DFT results

Measurements on Cs2Se (phase not stated) find a density of 4.39 g/cm³ (pycnometric). When cesium selenide (space group P6_3/mmc) is calculated with rev-vdW-DF2, the density is 4.74 g/cm³ and the E_compound − E_competing phases is 26 meV atom⁻¹.

When CsPb6 (space group Fm-3) is calculated with PBE, the density is 6.13 g/cm³, the E_compound − E_competing phases is 63 meV atom⁻¹ and the E_coh per atom is 2.66 eV/atom.

When NiMnFeF6 (space group Cm) is calculated with r2SCAN+U, the density is 4.21 g/cm³.

Experimentally, BaSi2O5 (orthorhombic, Pnma) has a density of 3.7 g/cm³ (298 K). We ran r2SCAN on BaSi2O5 (space group Pmn21) and found that its density is 3.74 g/cm³, its E_compound − E_competing phases is -6 meV atom⁻¹ and its E_coh per atom is 6.37 eV/atom.

We ran r2SCAN+rVV10 on BaInAlSe4 (space group Ama2) and found that its density is 4.73 g/cm³ and its E_coh per atom is 4.15 eV/atom.

When Gd3NCl6 (space group C2/m) is calculated with r2SCAN+rVV10, the density is 4.87 g/cm³, the E_compound − E_competing phases is 103 meV atom⁻¹ and the E_coh per atom is 5.02 eV/atom.

When LuBiO3 (space group Pna2_1) is calculated with r2SCAN, the density is 9.69 g/cm³, the E_compound − E_competing phases is 36 meV atom⁻¹ and the E_coh per atom is 5.56 eV/atom.

When Er4Y3Ir2Po2F2 (space group Imm2) is calculated with r2SCAN, the density is 9.61 g/cm³ and the DOS(EF) is 0.461 per eV per atom.